Simulation summary

ordered Sn2CdTe1.5S1.5 (space group Amm2) by PBEsol => calculated energy band gap 0.00 eV
FeIr2Ni8 (space group C2/m), (110) surface, 3.4 Å film by PBEsol => calculated energy band gap 0.00 eV
Ga2AlAs3 (space group C2), (100) facet, film 12.0 angstroms in thickness by PBEsol+D3 => calculated energy band gap 0.97 eV
SrAg5In (space group I-4m2), (100) surface, 10.8 Å film by HSE06 => calculated energy band gap 0.00 eV